[LDA] Sc2Se3 [Pnma] (remark: doubtful: it includes the strain energy of another functional's geometry): formation energy = -1.8 eV per atom
[PBEsol] CuNi5Mn2 [I4/mmm]: formation energy = -0.1 eV per atom
[r2SCAN+rVV10] Ru4Ir5 [I4/mmm]: formation energy = 0.0 eV per atom
[LDA] Rh3Sn4 [R-3m] (remark: doubtful: it includes the strain energy of another functional's geometry): formation energy = -0.4 eV per atom
[PBEsol] Zn2HfZrN4 [P2/m]: formation energy = -0.9 eV per atom
[PBEsol] BaCaPBr [R-3m]: formation energy = -1.6 eV per atom
[HSE06] NaHg2InS4 [Cm] (remark: doubtful: it includes the strain energy of another functional's geometry): formation energy = -0.6 eV per atom
[BEEF-vdW] NiAu5 [P2/m] (remark: doubtful: it includes the strain energy of another functional's geometry): formation energy = 0.1 eV per atom
[r²SCAN] LiVOsSn [F-43m]: formation energy = -0.2 eV per atom
[LDA] Ba2C3 [Pnnm] (remark: doubtful: it includes the strain energy of another functional's geometry): formation energy = 0.0 eV per atom
[MS0] GaB4P5 [R3m] (remark: doubtful: it includes the strain energy of another functional's geometry): formation energy = -0.4 eV per atom
[LDA] Rh4Pt6Ni2CuAu3 [P1] (remark: doubtful: it includes the strain energy of another functional's geometry): formation energy = 0.1 eV per atom
[HSE06] ordered Mg0.2Hg0.8S [P63mc] (remark: doubtful: two programs disagree under PBEsol): formation energy = -0.5 eV per atom
[PET-MAD-S 1.6 (machine-learned potential)] CaCd5As4 [P-3m1]: formation energy = -0.4 eV per atom
[SCAN+rVV10] C10H6As4Te4 [Fmmm]: formation energy = 0.5 eV per atom
[r²SCAN] InGa3As2Bi2 [Pmm2]: formation energy = -0.2 eV per atom